Computed values

C_{Al}-Ca_{Al} in alpha-aluminum(III) oxide [R-3c] was studied in HSE06 (remark: C_Al–Ca_Al(-4) has rearranged away from the named sites; the host may rearrange around C_Al–Ca_Al(-4); C_Al–Ca_Al(-4) may not be converged), where its net spin moment (charge -4) equals 0 μB.

Within HSE06, Al_{Si}-H_{i} in c-elemental silicon is found to have a net spin moment (charge 0) of 0 μB.

Within HSE06, Cl_{S}-Ti_{Mo} in molybdenite (moly disulfide) [P63/mmc] is found to have a net spin moment (charge 0) of 1 μB and a net spin moment (charge -1) of 0 μB.

Li_{Ga}-Li_{Ga} in monoclinic gallium sesquioxide was studied in HSE06, where its net spin moment (charge 0) equals 0 μB, its net spin moment (charge -1) equals 1 μB and its net spin moment (charge -3) equals 1 μB.

C_{O} in monoclinic hafnium(IV) oxide [P21/c] was studied in HSE06, where its net spin moment (charge +4) equals 0 μB, its net spin moment (charge +3) equals 1 μB, its net spin moment (charge +1) equals 1 μB and its net spin moment (charge -2) equals 0 μB.

F_{i} in monoclinic zirconium(IV) oxide [P21/c] was studied in HSE06 (remark: F_i can rearrange into a lower defect), where its net spin moment (charge -1) equals 0 μB.

C_{Ge}-Va_{Ge} in diamond-cubic germanium was studied in HSE06 (remark: another spin is within 0.1 eV), where its net spin moment (charge 0) equals 0 μB and its net spin moment (charge -1) equals 1 μB.

Within HSE06, Sn_{C}-Va_{C} in cubic diamond (carbon) is found to have a net spin moment (charge +2) of 0 μB, a net spin moment (charge +1) of 1 μB, a net spin moment (charge 0) of 2 μB, a net spin moment (charge -1) of 1 μB and a net spin moment (charge -2) of 0 μB.

Ge_{Si}-O_{i} in 4H-carborundum [P63mc] was studied in HSE06, where its net spin moment (charge +1) equals 1 μB, its net spin moment (charge 0) equals 0 μB and its net spin moment (charge -2) equals 0 μB.

P_{N}-Va_{Ga} in wurtzite gallium mononitride [P63mc] was studied in HSE06 (remark: P_N–v_Ga(0) can rearrange into a lower defect; P_N–v_Ga can rearrange into a lower defect), where its net spin moment (charge 0) equals 1 μB.

C_{N}-Va_{N} in sinoite (disilicon dinitride oxide) was studied in HSE06 (remark: C_N–v_N can rearrange into a lower defect), where its net spin moment (charge +3) equals 1 μB, its net spin moment (charge +2) equals 0 μB, its net spin moment (charge -1) equals 1 μB and its net spin moment (charge -2) equals 0 μB.

Within HSE06, La_{Hf}-Sr_{Hf} in monoclinic ordered Hf0.5Zr0.5O2 [Pc] (ordered alloy) is found to have a net spin moment (charge 0) of 1 μB and a net spin moment (charge -3) of 0 μB.